Computed values

crystal & space group & system & theory & remark & DOS within ~0.4 eV of EF [states/eV per atom] \\
\hline
MoW2TaS8 & P-6m2 & - & revTPSS & - & 0.172 \\
Pt3IrSi4 & Pm & Ga_Si (site 1 of 4), dopant: Ga, 12.5% & PBE & - & 0.215 \\
NbWSe3Te & P3m1 & Bi substituting for W, 1 in 4 & RPBE & doubtful: the average over energy may be far from the value at the Fermi level itself, and can even change the other way & 0.551 \\
Hf5C2N3 & C2/m & O_N (site 1 of 2), substituted fraction x = 1/9 & r2SCAN & - & 0.222 \\
ordered Ga1.5Al0.5NAs & P3m1 & - & vdW-DF-C09 & - & 0.134 \\
Al2Zn3Pt3 & Pm & - & r²SCAN+SOC & - & 0.281 \\
NiCo4Si10 & C2/m & - & r²SCAN+rVV10 & - & 0.259 \\
MoHfCN & P3m1 & v_Hf^0, 36-atom simulation cell & r²SCAN+SOC & - & 0.302 \\